Calculated properties

We ran r2SCAN meta-GGA on a (310)-oriented Nb$_4$MoSn$_2$Si surface (I4/mcm) and found that its surface energy σ is 2.01 J m⁻².

When the (1-12) surface of Li2Mg2Ag5 (P-1) is calculated with r2SCAN meta-GGA, the surface energy σ is 0.85 J m⁻².

When a (40$\bar{1}$)-oriented Cu$_3$In$_3$O$_8$ surface (C2/m) is calculated with r2SCAN meta-GGA, the surface energy σ is 1.01 J m⁻².

We ran r2SCAN meta-GGA on a (001)-oriented La$_{27}$Pt$_{17}$Sn surface (P1) and found that its surface energy σ is 0.82 J m⁻².

When a (10$\bar{1}$2)-oriented hexagonal NbSi$_2$ surface is calculated with r2SCAN meta-GGA, the surface energy σ is 2.25 J m⁻².

We ran r2SCAN meta-GGA on the (210) surface of AgIn (Pnma) and found that its surface energy σ is 0.53 J m⁻².

We ran r2SCAN meta-GGA on the (31-1) surface of Ti4C3 (C2/m) and found that its surface energy σ is 1.98 J m⁻².

When a (101)-oriented TiIrGe surface (Ima2) is calculated with r2SCAN meta-GGA, the surface energy σ is 1.52 J m⁻².

When a (311)-oriented cubic ScB$_{12}$ surface is calculated with r2SCAN meta-GGA, the surface energy σ is 2.91 J m⁻².

When the (311) surface of Ta5Nb2W5 (C2/m) is calculated with r2SCAN meta-GGA, the surface energy σ is 2.87 J m⁻².

When a (110)-oriented Ni$_5$Pd$_2$ surface (Ibam) is calculated with r2SCAN meta-GGA, the surface energy σ is 1.68 J m⁻².

We ran r2SCAN+rVV10 on the (201) surface of CaSb2O6 (P42/mnm) and found that its surface energy σ is 1.36 J m⁻².